Simulation summary

baddeleyite-type HfO₂, Mg_Hf-Hᵢ pair, net spin 0 μB at charge +1 and 1 μB at charge 0 by HSE06 (remark: one charge is never the lowest (negative U); one vibration describes it poorly; the host also self-traps holes; from an extrapolated curve; such barriers missed their lab check, and real ones can be far lower) => hole capture barrier from Marcus theory (initial charge state 0) 0.34 eV
4H-SiC (space group P63mc), P on C's site next to interstitial C, on the quasi-cubic site of C, net spin 1 μB at charge +2 and 0 μB at charge +1, in a metastable form at charge +1 by DD-r²SCAN (remark: the pair isn't bound at some charges; other motions may carry the capture; such barriers missed their lab check, and real ones can be far lower) => Marcus activation energy for electron capture by the defect in charge state +2 1.15 eV
zinc-blende GaP (space group F-43m), Zr on Ga's site, net spin 0 μB at charge +1 and 1 μB at charge 0 by HISS (remark: such barriers missed their lab check, and real ones can be far lower) => Marcus activation energy for electron capture by the defect in charge state +1 2.03 eV
diamond cubic Si (space group Fd-3m), Se on Si's site next to Te on Si's site, net spin 0 μB at charge +2 and 1 μB at charge +1 by r²SCAN (remark: such barriers missed their lab check, and real ones can be far lower) => Marcus activation energy for electron capture by the defect in charge state +2 0.79 eV, hole capture barrier from Marcus theory (initial charge state +1) 1.25 eV
Ge, P_Ge-V_Ge pair, net spin 1 μB at charge 0 and 0 μB at charge -1 by HSE06 (remark: the spin is unsure; depends on the cell's size; such barriers missed their lab check, and real ones can be far lower) => hole capture barrier from Marcus theory (initial charge state -1) 0.01 eV
zinc-blende Si₀.₅Ge₀.₅ (space group F4̄3m, #216), P_Si-V_Si pair, an ordered alloy, net spin 0 μB at charge +1 and 1 μB at charge 0 by HISS (remark: the same atoms are lower as another defect; the spin is unsure; a lower electronic state was found; the carrier changes its orbital on the way; such barriers missed their lab check, and real ones can be far lower) => Marcus activation energy for electron capture by the defect in charge state +1 1.20 eV, hole capture barrier from Marcus theory (initial charge state 0) 0.00 eV
AlN, C_N-V_Al pair, net spin 0 μB at charge +2 and 1 μB at charge +1 by DD-r²SCAN (remark: it has rearranged away from the named sites; the same atoms are lower as another defect; one charge is never the lowest (negative U); an unsure charge correction; other motions may carry the capture; such barriers missed their lab check, and real ones can be far lower) => Marcus activation energy for electron capture by the defect in charge state +2 1.00 eV
cubic In₂O₃, Hᵢ-Oᵢ pair, net spin 1 μB at charge 0 and 0 μB at charge -1 by DD-r²SCAN (remark: one charge is never the lowest (negative U); the host also self-traps holes; such barriers missed their lab check, and real ones can be far lower) => hole capture barrier from Marcus theory (initial charge state -1) 0.12 eV
tetragonal SrTiO₃, Re_Ti, net spin 1 μB at charge +2 and 2 μB at charge +1 by HSE06 (remark: the carrier changes its orbital on the way; depends on the cell's size; may include a distortion of the host itself; such barriers missed their lab check, and real ones can be far lower) => Marcus activation energy for electron capture by the defect in charge state +2 0.00 eV, hole capture barrier from Marcus theory (initial charge state +1) 0.53 eV